Computed values

near-interface V_O, SiO2 on Si-strained Si0.5Ge0.5(001), d = 2.7 Å from interface 1 into a-SiO2, local coordination 2 × Si; HISS (remark: one site in one model; shallow levels aren't counted); defect charge q stable over the whole Si0.5Ge0.5 bandgap: 0.00 e
near-interfacial V_O in Si0.5Ge0.5(001)/SiO2/HfO2 (Si0.5Ge0.5 pseudomorphic to Si), 0.1 Å into the amorphous SiO2 from interface 1, the upper (001) face of Si0.5Ge0.5 against SiO2, at a site bonded to 2 Si; HISS (remark: one site in one model; shallow levels aren't counted); defect charge q stable over the whole Si0.5Ge0.5 bandgap: 0.00 e